Within r2SCAN+SOC, a tetragonal Mo5Pt4(110) slab (I4/mmm, tetragonal) (film thickness 11.8 Å) is found to have a density of states within about 0.2 eV of the Fermi level of 0.996 states/eV per atom. Within HSE06, tetragonal V4GaGe (P4/mmm, tetragonal) is found to have a density of states within about 0.2 eV of the Fermi level of 0.426 states/eV per atom. a hexagonal CrPdP(10-10) slab (P-62m, hexagonal) (film thickness 10.9 Å) was studied in PBEsol, where its density of states within about 0.2 eV of the Fermi level equals 0.439 states/eV per atom, its spin polarisation near the Fermi level equals 52.81 % and its largest spin moment on one atom equals 3.172 μB. a tetragonal Zr3ZnIn2(110) slab (P4/mmm, tetragonal) (film thickness 4.4 Å) was studied in LDA, where its density of states within about 0.2 eV of the Fermi level equals 1.814 states/eV per atom. a tetragonal CaScSe2(100) slab (P4/nmm, tetragonal) (film thickness 6.0 Å) was studied in vdW-DF3-opt2, where its density of states within about 0.2 eV of the Fermi level equals 0.609 states/eV per atom. HfPo (Fm-3m) was studied in r2SCAN+SOC, where its density of states within about 0.2 eV of the Fermi level equals 1.024 states/eV per atom and its mean Fermi velocity equals 4.842 10⁵ m/s. Within rVV10, Co3Zn2Ge2 (R-3m) is found to have a density of states within about 0.2 eV of the Fermi level of 0.669 states/eV per atom. a monoclinic W2Mo8Cr(100) slab (C2/m, monoclinic) (film thickness 15.3 Å) was studied in r2SCAN+rVV10, where its density of states within about 0.2 eV of the Fermi level equals 0.714 states/eV per atom. Within r2SCAN+rVV10, a cubic MgRuNiAl(110) slab (F-43m, cubic) (film thickness 8.4 Å) (remark: doubtful) is found to have a density of states within about 0.2 eV of the Fermi level of 0.708 states/eV per atom. tetragonal Sc3Ru2Au (P4/mmm, tetragonal) was studied in LDA, where its density of states within about 0.2 eV of the Fermi level equals 0.417 states/eV per atom. Within HSE06, a 2D sheet of monoclinic MnPSe4 (C2/m, monoclinic) (1L nanosheet) is found to have a density of states within about 0.2 eV of the Fermi level of 0.279 states/eV per atom, a spin polarisation near the Fermi level of -4.32 % and a largest spin moment on one atom of 3.493 μB. Within HSE06, a tetragonal YPt2GaGe(100) slab (P4/nmm, tetragonal) (film thickness 8.3 Å) (remark: doubtful) is found to have a density of states within about 0.2 eV of the Fermi level of 0.377 states/eV per atom. Within r2SCAN+rVV10, an orthorhombic Ti4Ni2P3(010) slab (Amm2, orthorhombic) (film thickness 10.7 Å) is found to have a density of states within about 0.2 eV of the Fermi level of 0.646 states/eV per atom. Within PBEsol, a tetragonal Zr2NbRh(110) slab (P4/mmm, tetragonal) (film thickness 4.7 Å) is found to have a density of states within about 0.2 eV of the Fermi level of 1.164 states/eV per atom. Within PBEsol, hexagonal SrPdIn (P-62m, hexagonal) (remark: doubtful) is found to have a density of states within about 0.2 eV of the Fermi level of 0.534 states/eV per atom. a rhombohedral Sr2Ca2Zn3(0001) slab (R-3m, rhombohedral) (film thickness 8.8 Å) was studied in HSE06, where its density of states within about 0.2 eV of the Fermi level equals 0.624 states/eV per atom. orthorhombic Ca3Ga2Ge2 (Immm, orthorhombic) was studied in r²SCAN, where its density of states within about 0.2 eV of the Fermi level equals 0.236 states/eV per atom. Within r2SCAN+rVV10, tetragonal Ga2Sn2Bi (I4/mmm, tetragonal) is found to have a density of states within about 0.2 eV of the Fermi level of 0.557 states/eV per atom. orthorhombic Sr3PdP4 (Immm, orthorhombic) was studied in PBEsol, where its density of states within about 0.2 eV of the Fermi level equals 0.271 states/eV per atom. a tetragonal Ta2W(001) slab (I4/mmm, tetragonal) (film thickness 14.6 Å) was studied in mBEEF, where its density of states within about 0.2 eV of the Fermi level equals 0.831 states/eV per atom. The (001) surface of AgAl (Fd-3m) (4.0 Å film) was studied in HSE06 (remark: doubtful: the k-mesh, or the interpolation on it, may be too coarse), where its density of states within about 0.2 eV of the Fermi level equals 0.327 states/eV per atom. The (10-11) surface of Fe2CoNi2 (R-3m) (8.6 Å film) was studied in PBEsol, where its density of states within about 0.2 eV of the Fermi level equals 1.073 states/eV per atom, its spin polarisation near the Fermi level equals -62.26 % and its largest spin moment on one atom equals 2.843 μB. Within r²SCAN, a tetragonal Ir2PdGa3(110) slab (P4/mmm, tetragonal) (film thickness 8.2 Å) (remark: doubtful) is found to have a density of states within about 0.2 eV of the Fermi level of 0.498 states/eV per atom. a monoclinic Sr2In3Bi2(110) slab (C2/m, monoclinic) (film thickness 14.2 Å) was studied in N12, where its density of states within about 0.2 eV of the Fermi level equals 0.426 states/eV per atom. a Heusler TiNi2Al(110) slab (film thickness 6.2 Å) was studied in WC, where its density of states within about 0.2 eV of the Fermi level equals 0.628 states/eV per atom. Within mBEEF, a tetragonal MgNi2Al(110) slab (P4/mmm, tetragonal) (film thickness 6.1 Å) is found to have a density of states within about 0.2 eV of the Fermi level of 0.589 states/eV per atom. Within r²SCAN, the (100) surface of Y6SiTe3S2 (C2/m) (10.0 Å film) is found to have a density of states within about 0.2 eV of the Fermi level of 0.622 states/eV per atom. Within r²SCAN, the (110) surface of LiNi2Si (Fm-3m) (5.8 Å film) is found to have a density of states within about 0.2 eV of the Fermi level of 0.499 states/eV per atom. a tetragonal La2RhAl4Ge2(100) slab (I4/mmm, tetragonal) (film thickness 4.3 Å) was studied in PBEsol, where its density of states within about 0.2 eV of the Fermi level equals 0.474 states/eV per atom. A slab model of the (11-20) surface of KZrTe2 (about 8 Å thick, orientation given in the ordered crystal's axes, with cesium in place of the outermost potassium) was studied in HSE06, where its density of states within about 0.2 eV of the Fermi level equals 0.381 states/eV per atom. The (001) surface of TaNbN (P21/m) (10.8 Å film) was studied in r²SCAN, where its density of states within about 0.2 eV of the Fermi level equals 0.691 states/eV per atom. a tetragonal CaMg4Pd2(001) slab (P4_2/mnm, tetragonal) (film thickness 11.0 Å) was studied in r2SCAN+rVV10, where its density of states within about 0.2 eV of the Fermi level equals 0.472 states/eV per atom.